Computed values

Crystal, Symmetry, Method, Wire-grid polarizer extinction ratio at 193 nm [dB], Transmission of the wire grid at 193 nm [%]
ZnCu3Sc4, No. 123, "Meep, on r2SCAN", 19.9, 31